Calculated properties

At the optB88-vdW//rev-vdW-DF2 level, the surface reaction CH₃CH_ads → CH₃_ads + CH_ads at the Si/Ti-terminated (0001) surface of Ti₅Si₃ (remark: not checked against measurements; the program warned about an electronic state) shows a ΔE_rxn (species adsorbed separately) of -0.86 eV. According to optB88-vdW//rev-vdW-DF2, the reaction CH3CHCH2* → CH2CHCH2* + H* on Al/Rh-terminated RhAl(110) precovered with 5.9 Al(CH3) per nm² (1.01 nm² cell) (remark: the same calculation in rev-vdW-DF2 missed its lab check on clean surfaces' barriers; the layer rearranges into a higher form than its reference, and a lower one may exist) has an activation energy from the adsorbed reactant of 2.66 eV and an apparent activation barrier, referenced to the gas-phase reactant of 2.37 eV. At the r2SCAN on HSE06 geometries level, Mo_Sn in tetragonal rutile tin dioxide (charge 0, S = 1, approximately C2h symmetry) shows a summed spin population Σρ(Mo) of 1.59 electrons, a summed spin population Σρ(O) of 0.33 electrons and a summed spin population Σρ(Sn) of 0.08 electrons. According to r2SCAN meta-GGA, an O atom (neighbours Zn at 1.87 Å (which has 3 O), In at 2.15 Å (5 O), In at 2.20 Å (6 O); 2.97 Å from the defect) at an O vacancy with one H 3.0 Å away (charge 0; as H on metal; the missing O was bonded to 2 Ga and 1 Zn; the metals nearest to the vacant site are Zn at 2.1 Å, In at 2.1 Å, In at 2.5 Å, Ga at 3.2 Å and Ga at 3.6 Å) in amorphous InGaZnO_x (In/Ga/Zn molar ratio 2/3/1) (remark: a learned potential made the glass; this form is never the stable one in HSE06) has a site-projected s spin magnetisation (PAW sphere) of 0.010 electrons and a p-orbital spin population in the atom's PAW sphere of 0.092 electrons. According to rev-vdW-DF2//r2SCAN+rVV10, the reaction Ga(CF3COO)* + F* + CF3COOH(g) → Ga(CF3COO)2* + HF(g) at a top Ga atom (originally bonded to 3 F and 2 O) on fluorinated β-Ga₂O₃ (010) surface with an F coverage of 11.6 nm⁻² (A = 1.37 nm² per surface cell) (remark: not checked against measurements; the surface is metastable, as it has a lower form) has a ligand uptake energy (negative = exothermic) of -0.25 eV. According to LAK on r2SCAN+rVV10 geometries, 2H-MoS2 (P63/mmc) with N on 1.56% of the S sites (5.8×10²⁰ cm⁻³) (bulk layered crystal, periodic array of neutral dopants, at the undoped r2SCAN+rVV10 lattice, no spin-orbit coupling) (remark: the same calculation in HSE06 missed its lab check) has an optical effective mass of the undoped host at the same hole concentration in the rigid-band approximation of 0.836 m_0 and a bare plasma energy for the same number of holes in the rigid bands of the undoped host of 0.975 eV. According to r2SCAN+rVV10, a short-circuited TiC(111)/ZrO₂(001)/TiC(111) capacitor with a polar Pca2_1 film and C-terminated electrodes (8 cation planes thick, rock-salt TiC strained to fit the film, single domain, polarization counted from cubic fluorite, polarity named as it started, at the interface that the polarization points away from) (remark: not checked against measurements; the film didn't stay uniform, so its phase and any polarization are only the starting ones; an electrode reconstructed; an interface reacted; the film reconstructed here) has a vertical distance between the outermost film cations and the electrode's surface plane of 1.83 Å, an interface-plane rumpling on the electrode side of 0.75 Å, a Bader charge per unit area of the electrode half nearer the interface of 3.51 e/nm², an average Bader charge of the film's outermost O atoms of -1.28 e and a largest outward offset of the film's O from its terminal cation layer of 2.39 Å. At the PBEsol on r2SCAN geometries level, interstitially incorporated Co in amorphous Zn₂SiO₄ (EF − E_VBM = Eg/2) (remark: not checked against measurements; a learned potential made the glass) shows a charge state with the lowest formation energy of 2 e.